With HSE06 ΔSCF on r2SCAN+rVV10 geometries, we obtain for a surface Hf atom (bonded to 6 O, and to O of the adsorbate; 3.0 Å below the adsorbate-free surface's top heavy atom) beside intact adsorbed H2O on HfO$_{2}$ (amorphous, 6.7 surface OH per nm²) (areal coverage of 0.84 per square nanometer) (remark: its lab check passed, but had no case like this; one small patch, and a learned potential made the glass; its calibration, in a metal, may not carry over; less sure for a transition metal in a compound) a core-level Hf 4f7/2 binding energy (from the vacuum level of the adsorbate-free surface, calibrated to one measured line) of 20.90 eV.